Calculated properties

crystal	symmetry	functional	CIE 1976 lightness	colour parameter a*	CIELAB b*	chroma in the CIE L*a*b* colour space
MgHfCuAu	F-43m	r2SCAN	71	7	6	10